According to PET-OMat-S (machine-learned potential), Hg2 S5 Se1 Zn4 in R3m has a minimum optical phonon frequency ω_min at the Γ point (imaginary modes negative) of 23.28 cm-1. According to PBEsol, Hf1 Ru1 Y4 in P4/mmm has a V/N of 25.9 A^3/atom.